{"compound": "ordered InSe0.5S0.5", "space_group": "P-3m1", "system": "two-dimensional crystal, 1-layer", "method": "LDA", "remark": "doubtful: it includes the strain energy of another functional's geometry", "ΔEf [eV/atom]": -0.51}
{"compound": "Ru2Cl3Br3", "space_group": "Amm2", "method": "r2SCAN+rVV10", "density of states N(E) averaged over approximately EF ± 0.4 eV [states/eV per atom]": 0.581}
{"compound": "GaAlSc4Y2N8", "space_group": "P1", "method": "LDA", "calculated band gap [eV]": 0.43}
{"compound": "rutile (TiO2)", "system": "Ga-on-Ti substitution (Ga(Ti)), 1 of 8 replaced", "method": "PBEsol", "calculated highest occupied to lowest unoccupied eigenvalue gap [eV]": 0.000}
{"compound": "δ-MoN", "space_group": "P63mc", "system": "W-on-Mo substitution (W(Mo)) (site 1 of 2), 1 of 16 replaced", "method": "PW91", "density of states N(E) averaged over approximately EF ± 0.4 eV [states/eV per atom]": 0.399}
{"compound": "GeSc2Se2Te2(010)", "space_group": "Imm2", "system": "8.5 Å thick film", "method": "PBEsol", "E_surf [J m⁻²]": 0.36}
{"compound": "PdNi", "space_group": "R-3m", "method": "PBEsol", "lattice parameter along the a axis [Å]": 2.652, "lattice constant c [Å]": 12.52, "density ρ [g/cc]": 10.79, "average nearest-neighbor distance ⟨dNN⟩ [Å]": 2.588, "mean interatomic distance between nickel and its 12 nearest neighbouring atoms [Å]": 2.620}
{"compound": "W3Ti2(100)", "space_group": "C2/m", "system": "12.9 Å thick film", "method": "rev-vdW-DF2", "electron work function [eV]": 4.57}
{"compound": "CrTi3CN3", "space_group": "Cm", "method": "PET-OMat-S (machine-learned potential)", "polycrystalline shear modulus in the Voigt-Reuss-Hill approximation [GPa]": 156.0, "E_VRH [GPa]": 388.8, "ν_VRH": 0.246, "aggregate compressional wave velocity VP [km s⁻¹]": 9.223, "polycrystalline transverse sound velocity [km s⁻¹]": 5.352, "elastic-constant Debye temperature TD [K]": 834.5}
{"compound": "antifluorite K2O(110)", "system": "9.0 Å thick film", "method": "r2SCAN+D3(BJ)-ATM", "E_surf [J m⁻²]": 0.48}
{"compound": "W3S4Se2", "space_group": "Cm", "system": "neutral W-on-Se antisite defect (W(Se)) (site 2 of 2), 27-atom supercell", "method": "rev-vdW-DF2", "calculated largest eigenvalue gap in the neighborhood of the Fermi level [eV]": 0.349, "calculated highest occupied to lowest unoccupied eigenvalue gap [eV]": 0.110}
{"compound": "α-SnO", "space_group": "P4/nmm", "system": "In substituting for Sn, 25% In", "method": "r2SCAN+D3(BJ)", "lattice parameter along the a axis [Å]": 3.754, "lattice constant c [Å]": 4.647, "mean dopant–neighbour distance over the 4 closest atoms [Å]": 2.257, "relative change in volume per atom [%]": -4.976}